Calculated properties

Within r2SCAN, an O atom (bonded to 2 In and 2 Zn; 3.58 Å from the defect) at interstitial H (charge +1; as a hydroxyl; nearest metals Ga at 2.3 Å, In at 2.7 Å, In at 2.8 Å, Ga at 2.8 Å and In at 3.0 Å) in glassy InGaZnO₄ (remark: not checked against measurements; a learned potential made the glass; without the cell's charged background, about 0.2 eV higher per unit of positive charge; with the core hole its sign may differ) is found to have an initial-state O 1s binding-energy shift (relative to its element's mean in the defect-free film) of 0.19 eV and an initial-state O 1s binding-energy shift (relative to the same atom without the defect) of 0.11 eV.